DFT results

Compound  Space group  Method  Volume [Å3/atom]
tetragonal magnesium scandium zirconium nitride MgSc₂Zr₂N₅  I4/mmm  DFT (PBEsol)  11
monoclinic calcium silver palladium telluride Ca₇Ag₁₆PdTe₁₆  C2/m  HSEsol  26
monoclinic copper tantalum oxide Cu₂Ta₄O₁₁  C2/c  r²SCAN+U  12
rhombohedral molybdenum selenide MoSe₂  R3m  HSE06+D3  19
monoclinic PaV₃₁C₃₁H  C2/m  r2SCAN meta-GGA  9
hexagonal Sc₃B₅Bi  P-6m2  r2SCAN meta-GGA  13
cubic uranium nickel antimonide U₃Ni₃Sb₄  I-43d  r²SCAN+rVV10  21
trigonal sodium hafnium nitride NaHf₂N₃  P-3m1  DFT (PBEsol)  12
KBa6Sr8Gd(O2)16  P1  r2SCAN meta-GGA  15
monoclinic LuHf₂(CN₂)N₃  C2/m  r2SCAN meta-GGA  15
hexagonal intermetallic ScMgNb₂Al₃  P-6m2  r2SCAN meta-GGA  18
monoclinic hafnium titanium oxide Hf₂TiO₆  Cc  r2SCAN meta-GGA  11